formula	space group	case	theory	remark	result
(111) BCErNi surface	P4/nmm	-	learned potential, on a structure that it relaxed and DFT didn't	-	adsorption energy of H by a learned potential, on a structure that it relaxed and DFT didn't -0.83 eV; adsorption energy of C by a learned potential, on a structure that it relaxed and DFT didn't 2.51 eV; adsorption energy of O by a learned potential, on a structure that it relaxed and DFT didn't -1.03 eV; adsorption energy of CO by a learned potential, on a structure that it relaxed and DFT didn't -1.55 eV
La-Pd-Bi compound LaPdBi2	P4/nmm	(001)-oriented surface	learned potential, on a structure that it relaxed and DFT didn't	-	adsorption energy of C by a learned potential, which relaxed the structure 3.90 eV; adsorption energy of CH3 by a learned potential, which relaxed the structure 0.84 eV; adsorption energy of C less that of CH3 by a learned potential, which relaxed the structure 3.06 eV
rubidium hydroxide (RbOH)	Cmc2_1	-	HSE06	-	theoretical least direct gap 5.44 eV
lithium yttrium copper phosphide (Li2Y2Cu2P3)	P-3m1	-	r2SCAN	-	volume 17 Å³ per atom
In2O3: In2O3 with 1 Al, 1 N and 2 H added, and 1 In removed, in charge state −1, structure df05c9	-	-	our DFT code (PBEsol)	-	energy from the start -4.13 eV
20 µm of 3C-GaN, doped to 4e15 cm⁻³	-	-	PBEsol	-	energy above the binaries 6.5 meV per atom
NbOF5-pillared Cu(pyrazine)2 framework at a strain of +2%	-	-	our DFT code (PBE-D4)	-	free diameter at the neck 3.79 Å; binding of CO2 48.8 kJ/mol; binding of C2H2 55.9 kJ/mol; binding of Xe 38.7 kJ/mol
Li-Ba-Pt compound Li2BaPt2	I4/mmm	(103)-oriented surface	r2SCAN	-	work function 3.2 eV
Ca2LaSiN	P4/mmm	-	r²SCAN+rVV10	-	net moment 0.0 μB per atom
Si2P2S	P42/mnm	-	r2SCAN	-	net moment 0.0 μB per atom
BaC2O6Sr	P2_1/m	-	r2SCAN	-	theoretical band gap 5.0 eV
thorium phosphide (ThP2)	P2_1/m	(010)-oriented surface	r²SCAN+rVV10	-	surface energy 1.1 J/m²
AlAs with a GaAs content of 20%, doped with 10^19 Cd atoms/cm³ and 10^18.7 Te atoms/cm³, after growth at 900 °C with anion share 0.85	-	-	VASP (PBEsol with hybrid band edges)	-	log10 of the holes per cm³ 17.77; log10 of the solubility per cm³ 19.08; supersaturation -0.0487 eV
TlI	Fm-3m	-	r2SCAN	-	shear modulus 6 GPa; Young's modulus 17 GPa
lithium carbide (LiC2)	P6/mmm	-	PBE	-	energy of formation 0.2 eV per atom
AuHN2Th2	R3m	-	HSE06	-	theoretical band gap 2.1 eV
TiC electrode on a dielectric bilayer of 1.9 nm HfO2 and 0.7 nm SiO2 with 1 titanium, 3 nitrogen and 4 aluminum atoms in the capping, oxygen and contact planes respectively	-	-	drift-diffusion with the PBEsol/HSE06 barrier	-	threshold voltage 0.474 V
GeO2 doped to 10^15.6 cm⁻³ with aluminum, grown at 1100 °C in 10^0 bar of hydrogen with the anion chemical potential a fraction 1 of the way from the anion-poor to the anion-rich limit, and subsequently annealed at 650 °C	-	-	VASP (PBEsol)	hydrogen from H2 or its compound with the anion, whichever gives it the lower chemical potential	acceptor level 0.112 eV
hafnium antimonide (Hf2Sb)	C2/m	-	r²SCAN+rVV10	-	net moment 0.0 μB per atom
AgClO4Pb4	P4/n	-	r²SCAN+rVV10	-	theoretical band gap 2.5 eV
chromium vanadium oxide (CrVO5)	Cm	-	r2SCAN	-	volume 13 Å³ per atom
copper scandium selenide (CuScSe2)	P3m1	-	HSE06+D3	-	energy of formation -1.3 eV per atom
palladium hafnium sulfide (PdHf2S6)	P-3m1	-	HSE06	-	theoretical band gap 1.3 eV
yttrium orthoaluminate (YAlO3)	R-3c	-	G₀W₀@r²SCAN	-	least direct gap by G0W0 from r2SCAN 7.74 eV; excess of the least direct gap over the band gap by G0W0 from r2SCAN 0.04 eV